When the reaction SiFN(CH3)2* → SiN(CH3)2* + F* on Mo/Si-terminated tetragonal MoSi2(110) is calculated with rev-vdW-DF2, the breaking Si-F bond distance at the TS is 1.84 angstrom, the magnitude of the imaginary vibrational wavenumber at the saddle point, slab kept rigid is 151 1/cm, the q_Bader(ads) at the TS is -0.43 e and the ZPE correction to Ea,fwd is -0.05 eV.